DFT results

r2SCAN meta-GGA gives GaMo2O8Rb in No. 147 a shear modulus of 19.4 GPa and a Young's modulus of 42 GPa.

r2SCAN meta-GGA predicts that La2N2Ta in No. 129 has a shear modulus of 49 GPa and a Young's modulus of 131 GPa.

r2SCAN meta-GGA predicts that Co3Si in No. 225 has a shear modulus of 102 GPa and a Young's modulus of 266 GPa.

r2SCAN meta-GGA gives GaInLa in No. 194 a shear modulus of 39 GPa and a Young's modulus of 97 GPa.

r2SCAN meta-GGA predicts that B4CoW3 in No. 25 has a shear modulus of 191.8 GPa and a Young's modulus of 485 GPa.

r2SCAN+rVV10 predicts that F6SrU in No. 84 has a shear modulus of 20 GPa and a Young's modulus of 53 GPa.

r2SCAN meta-GGA predicts that B2MoZr in No. 26 has a shear modulus of 175 GPa and a Young's modulus of 421 GPa.

r2SCAN+rVV10 predicts that Cl2O2W in No. 62 has a shear modulus of 18 GPa and a Young's modulus of 46 GPa.